First-principles data

| Compound | Space group | System | Functional | Remark | Result |
|---|---|---|---|---|---|
| the gas-phase ligand exchange AlH(C2H5)2 + SiH4 → AlH2(C2H5) + SiH3CH2CH3 | - | - | ωB97X-D3(BJ) | - | reacting Al-C bond length in reactant 1 1.96 Å; first-reactant Mayer bond order for the Al–C bond that undergoes reaction 1.03; Hirshfeld stockholder charge of the first reactant's aluminum atom 0.54 e; second reactant's reacting Si–H bond length 1.48 Å; Mayer's bond order for the reacting silicon-hydrogen bond in the second-listed reactant 0.96; Hirshfeld partial charge on the Si atom of the second reactant 0.29 e |
| (21-30) 180° domain wall decorated with an aluminum vacancy in wurtzite AlN | - | an IDB* broken by a kink at every 2.5 cells, which steps forward by shifting these kinks along, carrying one defect of charge -3 on every 123 Å² of wall | r2SCAN+rVV10 | not checked against measurements; uncorrected for its images' field, which can attract the wall | unsigned energy difference of the defect between the two domains 0.000 eV |
| gaseous RhCp(vtms) | - | name: (cyclopentadienyl)(vinyltrimethylsilane)rhodium | binary-encounter-Bethe (BEB) theory on G0W0 levels//ωB97X-D3(BJ) | not checked against measurements | total ionisation cross section σ_ion for 8 eV electrons 0.427 Å²; total ionisation cross section σ_ion for 10 eV electrons 1.83 Å²; total ionisation cross section σ_ion for 12 eV electrons 4.14 Å²; total ionisation cross section σ_ion for 15 eV electrons 8.67 Å²; total ionisation cross section σ_ion for 20 eV electrons 17.3 Å²; total ionisation cross section σ_ion for 30 eV electrons 29.2 Å² |
| hexagonal La2O3 | P-3m1 | vanadium (V, which isn't a vacancy) on La's site, net spin 1 μB at charge +1 and 2 μB at charge 0 | r2SCAN meta-GGA | this method missed its lab check | (+1/0) CTL above the VBM 2.57 eV; (+1/0) CTL below the CBM 1.65 eV |
| a-InGaZnO4 with OH (reconstructed), OH → F at 1.7 nm⁻² | - | recoil ejection of F from the surface, 5.819 eV F recoil perpendicular to and away from the surface, site 0.55 Å below the outermost atom, 1 F–In surface bond, cell area 1.16 nm², 0 K, one run | r2SCAN molecular dynamics | the fragment may still share charge with the slab where its flight was stopped; a learned potential made the glass | outward z-displacement of F at time 7.16 fs 0.54 Å; outward z-displacement of F at time 15.04 fs 1.07 Å; outward z-displacement of F at time 22.36 fs 1.51 Å; outward z-displacement of F at time 32.86 fs 2.06 Å; outward z-displacement of F at time 43.36 fs 2.54 Å; outward z-displacement of F at time 55.36 fs 3.05 Å |
| clean Mo(110) | - | band of the symmetric stretch of H bonded to Mo and Si (mixed with the antisymmetric stretch of H bonded to Mo and Si; 2 modes per cell) at the reacting site after the step SiH3(NiPr2) → SiH3* + NiPr2*, cell covering 1.1 square nanometres | rev-vdW-DF2 | not checked against measurements; the product may have lower forms | per-cell infrared absorption intensity for light polarized normal to the surface 13 km/mol |
| amorphous phase of HfAl2O5 | - | one H2 molecule, at one cell's bottleneck, in a ring of 4 Al, 2 Hf and 6 O atoms, centred 1.5 Å from the nearest atom of the undisturbed glass, closest contact H to O 2.08 Å, at the transition state | r2SCAN+rVV10 | a learned potential made the glass; for the intact gas, which may also react with the glass | largest harmonic wavenumber of the guest species with the host immobilized 4410 cm⁻¹; 2nd highest harmonic eigenfrequency of the guest with the glass immobilised 1050 cm⁻¹; 3rd highest harmonic frequency from the guest-only partial Hessian 570 cm⁻¹; rigid-host harmonic frequency ω of guest mode 4 (in descending order of frequency) 540 cm⁻¹; rigid-host harmonic frequency ω of guest mode 5 (in descending order of frequency) 380 cm⁻¹ |
| pristine C54 TiSi2(001) | - | Ru atom (bonded to 4 C, and to 2 Si and 2 Ti of the surface) of intact adsorbed RuCp2, areal coverage of 0.64 per square nanometer | r2SCAN+rVV10 | the thin slab distorts; the surface is metastable, as it has a lower form; partly dissociated, with a bond stretched by over 18%; a bond of the surface opens | min. Ru-C bond distance 2.16 Å; Ru-C bond length (max) 2.50 Å; closest Ru–Si contact distance to the surface 2.27 Å; Ru-Si bond length to surface (max) 2.29 Å; closest Ru–Ti contact distance to the surface 2.65 Å; Ru-Ti bond length to surface (max) 3.01 Å |
| reaction IrCp(CO)2* → IrCp(CO)* + CO* on Ir(111) precovered with 1.9 (Cp) per nm² | - | 1.61 nm² of surface per periodic cell | harmonic transition-state theory on rev-vdW-DF2 | this method missed its lab check on clean surfaces' barriers; the layer has a lower arrangement that the search missed; may be too fast, as any rise to the separated fragments isn't counted | log10 of the unblocked reaction probability per gas-surface encounter at 300 °C (no blocking by the layer) 0.0 |
| 8-formula-unit BaTiO3 perovskite supercell with 1 Ce substituted for Ti | - | R3m phase, no external stress, a ≤ b ≤ c in pseudocubic notation | DFT (PBEsol) | the same calculation in PBEsol on the r2SCAN+rVV10 structure missed its lab check | aa component of the electronic dielectric tensor 5.61; ε_∞ along b 5.61; high-frequency dielectric constant along c 5.61 |
| a Si dangling bond (backed by two Si and one O) near the interface of HfSiO4 on Si(001) | - | 0.7 Å into the Si from interface 1, the upper (001) face of Si against HfSiO4, total charge 0, reaction: among the atoms of Si• + HCl, a step that breaks O-Hf and O-H and forms Si-H and Si-Cl | LC-ωPBE | one path at one site in one model; the start was held apart, and is no minimum; not checked against measurements | IS energy referenced to the separated reactants, neutral dangling bond and gas-phase HCl 0.88 eV |
| α-cristobalite SiO2(101) with 4.9 single silanols per nm² | - | band of the O-H stretch of weakly hydrogen-bonded OH bonded to Si (the higher in wavenumber of 2 such; 2 modes per cell) at the reacting site before the step O-H* + HfCp2Me2 → O-Hf(C5H5)2Me* + CH4, 1.6 nm² cell | DFT (PBEsol) | - | mean bond length ⟨r⟩ of the stretching bonds 0.979 Å |
| one In atom on a suspended 1H-MoS2 monolayer having a single upper-face S vacancy, with 2% biaxial tensile strain | - | as adsorbed, incident from above | r2SCAN+rVV10 | this method missed its lab check | z (mid-plane of the sheet = 0) 2.81 Å |
| Al(C2H5)Cl2 adsorbed on the Al/Ru termination of RuAl(110) | - | - | r2SCAN+rVV10//rev-vdW-DF2 | the same calculation in rev-vdW-DF2 missed its lab check on binding energies; the slab's lower magnetic state isn't used | Gibbs adsorption energy within the harmonic approximation at 200 °C and 10 Pa -1.31 eV; Gibbs adsorption energy within the harmonic approximation at 300 °C and 10 Pa -1.02 eV; Gibbs adsorption energy within the harmonic approximation at 400 °C and 10 Pa -0.74 eV |
| H2O2* → 2 OH* on Cl-precovered Rh(111) (6.0 Cl/nm²) | - | 1.01 nm² of surface per periodic cell | harmonic transition-state theory on optB88-vdW//rev-vdW-DF2 | the same calculation in rev-vdW-DF2 missed its lab check on clean surfaces' barriers; an adsorbed state may be short-lived; the saddle has no imaginary mode on a rigid slab; the saddle is mainly another motion than the bond's breaking | log10 k_fwd (s⁻¹) at 200 °C 10.5; log10 k_fwd (s⁻¹) at 300 °C 10.6; log10 k_fwd (s⁻¹) at 400 °C 10.7 |
| gas-phase reaction Mo(OH)3Cl2 + H2O → Mo(OH)4Cl + HCl | - | - | transition-state theory with Eckart tunneling on ωB97M-V//ωB97X-D3(BJ) | this method missed its lab check on rates | log₁₀ of the second-order rate constant (cm³ molecule⁻¹ s⁻¹) in the infinite-pressure limit at 100 °C -16.7; log₁₀ of the second-order rate constant (cm³ molecule⁻¹ s⁻¹) in the infinite-pressure limit at 200 °C -16.1; log₁₀ of the second-order rate constant (cm³ molecule⁻¹ s⁻¹) in the infinite-pressure limit at 300 °C -15.7; log₁₀ of the second-order rate constant (cm³ molecule⁻¹ s⁻¹) in the infinite-pressure limit at 400 °C -15.3 |
| amorphous In-Ga-Zn-O (In:Ga:Zn = 2:1:3) | - | O atom (bonded to 3 In and 1 Zn; 2.79 Å from the defect) at an O vacancy holding one H (charge +1; as H on metal; the missing O was bonded to 2 In and 2 Zn; nearest metals Zn at 2.0 Å, In at 2.3 Å, In at 2.3 Å, Zn at 3.0 Å and Zn at 3.1 Å) | r2SCAN meta-GGA | such values missed their lab check; a learned potential made the glass | C_Q(¹⁷O) 2.05 MHz; EFG asymmetry parameter η 0.37 |
| clean GaN(0001) 2x2, Ga adatom model | - | reaction SiH2Cl2(g) → SiH2Cl* + Cl* (dissociative adsorption; SiH2Cl goes to the Ga adatom and Cl to the Ga rest atom) at an adatom and the nearest rest atom (bare Ga and bare Ga), cell cross-section 1.05 nm² parallel to the surface | RPBE//r2SCAN+rVV10 | r2SCAN+rVV10 missed its lab check on barriers | activation barrier from the adsorbed state 0.17 eV; TS energy vs. separated reactants 0.51 eV; effective energy barrier (largest climb from any state to any later state on the path) 0.51 eV |
| CuCl2(001) | - | reaction Cu(tfac)2* → Cu vacancy + Cu(tfac)2(g) (tfac = trifluoroacetylacetonate) at a top Cu atom (originally bonded to 4 Cl), simulation cell with a 1.67 nm² cross-section parallel to the surface | HSE06-D3(BJ)//r2SCAN+rVV10 | not checked against measurements; a lower magnetic state may exist; a state is an ion pair, not a neutral adsorbed molecule; its electronic state is in doubt | etch product desorption energy 0.78 eV |
| antipolar orthorhombic (Pbca) Hf0.5Zr0.5O2 with Ba on 6.25% of the cation sites and compensating vacancies on 3.12% of the O sites | - | clamped to the polar phase's (111) plane at -2% biaxial strain, in its own lowest orientation, one quasi-random Hf15Zr15Ba2O62 cell | r2SCAN+rVV10 | - | O effective coordination number 3.2; mean interatomic distance from O to its bonded neighbors 2.122 Å |
| single antimony adatom supported on monolayer PtSe2 in the 1T phase | - | - | transition-state theory on rev-vdW-DF2 | the same calculation in r2SCAN+rVV10 missed its lab check on barriers; the prefactor is assumed, and may be tenfold off | k_hop per path along the easiest direction (T = 25 °C) 400 s⁻¹; k_hop per path along the easiest direction (T = 100 °C) 56000 s⁻¹; k_hop per path along the easiest direction (T = 250 °C) 1.7e+07 s⁻¹; k_hop per path along the easiest direction (T = 400 °C) 4.3e+08 s⁻¹ |
| normal Si-Si bond with an extra F atom near the interface of SiO2 on the (001) face of relaxed Si0.5Ge0.5 | - | Si0.5Ge0.5 side of interface 2, d = 0.7 Å | HSE06 hybrid DFT | one site in one model; not checked against measurements | fluorine binding energy relative to the interstitial 8.8 Å inside Si0.5Ge0.5, with the Fermi level at the valence band maximum of Si0.5Ge0.5 (positive if bound) 0.85 eV |
| zinc blende GaN with Mg on 25% of the cation sites and Sn on 25% of the cation sites | - | stress-free, one quasi-random Ga24Mg12Sn12N48 cell | r2SCAN+rVV10 | - | N effective coordination number 3.9; mean interatomic distance from N to its bonded neighbors 2.007 Å |
| Si dangling bond (backed by three O) with added H near the interface of SiO2 on Si(001) under 1.5% biaxial tension | - | depth in a-SiO2 = 3.6 Å, relative to interface 2 | r2SCAN meta-GGA | one site in one model; shallow levels aren't counted; a lower structure may be missing | q for all E_F within the Si band gap 0.00 e |